Computed values

[RPBE//r2SCAN+rVV10] H/Al(111) with 4.8 H atoms nm⁻² adsorbed on the originally clean surface, reaction 1/2 H2(g) → H(surface), 0.83 nm² cell (remark: r2SCAN+rVV10 missed its lab check; a rebuilt layer, which a real surface needn't reach): mean reaction energy (from zero up to this coverage) = 0.26 eV, mean reaction energy (from 3.6 per nm² up to this coverage) = -0.06 eV
[RPBE//r2SCAN+rVV10] S/Cu(111) with 18.2 S atoms nm⁻² adsorbed on the originally clean surface, reaction S(g) → S(surface), 0.66 nm² cell (remark: r2SCAN+rVV10 missed its lab check; a rebuilt layer, which a real surface needn't reach): mean reaction energy (from zero up to this coverage) = -3.28 eV
[rev-vdW-DF2//r2SCAN+rVV10] a-HfO2, initial OH density 6.7 nm⁻², OH → Br exchange 5.0 nm⁻², reaction OH(surface) + 1/2 Br2(g) → Br(surface) + 1/2 O2(g) + 1/2 H2(g), 1.20 nm² cell (remark: not checked against measurements; a rebuilt layer, which a real surface needn't reach; one patch of a glass that a learned potential made): mean reaction energy (from zero up to this coverage) = 1.75 eV
[rev-vdW-DF2//r2SCAN+rVV10] rearranged form of bare C54-TiSi2(001), after adsorbing 7.7 Cl per nm², reaction 1/2 Cl2(g) → Cl(surface), 1.57 nm² cell (remark: not checked against measurements; a rebuilt layer, which a real surface needn't reach): mean reaction energy (from zero up to this coverage) = -2.34 eV, mean reaction energy (from 5.1 per nm² up to this coverage) = -1.67 eV
[r2SCAN+rVV10] monolayer MoS2 with 0.7 × 10¹⁴ cm⁻² of its sulfur atoms replaced by oxygen, reaction S(surface) + 1/2 O2(g) → O(surface) + 1/2 S2(g), 1.40 nm² cell (remark: not checked against measurements): mean reaction energy (from zero up to this coverage) = -0.56 eV
[r2SCAN+rVV10] β-Ga2O3(010) prehydroxylated to 5.8 terminal and 5.8 bridging OH per nm² and then covered with 1.5 adsorbed HCl per nm², reaction HCl(g) → HCl(surface, split or whole), 1.37 nm² cell (remark: not checked against measurements): mean reaction energy (from zero up to this coverage) = -1.62 eV, mean reaction energy (from 0.7 per nm² up to this coverage) = -1.59 eV
[RPBE//r2SCAN+rVV10] S-substituted monoclinic ZrO2(-111) (5.3 O/nm² replaced, initially bare surface), reaction O(surface) + H2S(g) → S(surface) + H2O(g), 1.33 nm² cell (remark: not checked against measurements): mean reaction energy (from zero up to this coverage) = 0.28 eV, mean reaction energy (from 3.0 per nm² up to this coverage) = 0.66 eV
[rev-vdW-DF2//r2SCAN+rVV10] H-terminated Si(111) (one H per top Si atom) with 1.7 HF per nm² adsorbed, reaction HF(g) → HF(surface, split or whole), 1.15 nm² cell (remark: r2SCAN+rVV10 missed its lab check on metals; a rebuilt layer, which a real surface needn't reach): mean reaction energy (from zero up to this coverage) = -0.81 eV, mean reaction energy (from 0.9 per nm² up to this coverage) = -1.18 eV
[rev-vdW-DF2//r2SCAN+rVV10] Cl/Ru(0001) with 4.0 Cl atoms nm⁻² adsorbed on the originally clean surface, reaction HCl(g) → Cl(surface) + 1/2 H2(g), 0.76 nm² cell (remark: r2SCAN+rVV10 missed its lab check): mean reaction energy (from zero up to this coverage) = -1.69 eV
[r2SCAN+rVV10] initially bare β-Si3N4(10-10), after replacing 2 N by 3 O at 1.5 places per nm², reaction 2 N(surface) + 3/2 O2(g) → 3 O(surface) + N2(g), 1.32 nm² cell (remark: not checked against measurements; a rebuilt layer, which a real surface needn't reach): mean reaction energy (from zero up to this coverage) = -12.85 eV
[rev-vdW-DF2//r2SCAN+rVV10] AlN(10-10), with one OH on each top Al and one H on each top N, after replacing 6.5 OH per nm² by Cl, reaction OH(surface) + 1/2 Cl2(g) → Cl(surface) + 1/2 O2(g) + 1/2 H2(g), 0.93 nm² cell (remark: not checked against measurements; the starting surface has a lower form): mean reaction energy (from zero up to this coverage) = 1.54 eV
[r2SCAN+rVV10] initially bare Ag(111), after adsorbing 1.2 Cl per nm², reaction HCl(g) → Cl(surface) + 1/2 H2(g), 0.86 nm² cell (remark: this method missed its lab check): mean reaction energy (from zero up to this coverage) = -1.08 eV